First-principles data

Within GGA-PBEsol, a substitutional lithium dopant in Ge-I (charge -3, Li relaxed off the site, like an interstitial beside a vacancy) (remark: rough, as its electronic state depends on the k-points) is found to have a distance from Li to Ge (the 3 nearest Ge among the neighbors of Li and of its starting site) of 2.54 Å, a distance from Li to Ge (the 4th to 6th nearest Ge among the neighbors of Li and of its starting site) of 2.61 Å, a distance from Li to Ge (the 7th to 8th nearest Ge among the neighbors of Li and of its starting site) of 2.98 Å, a distance from Li to Ge (the 9th nearest Ge among the neighbors of Li and of its starting site) of 4.00 Å and a distance from Li to Ge (the 10th to 12th nearest Ge among the neighbors of Li and of its starting site) of 5.79 Å.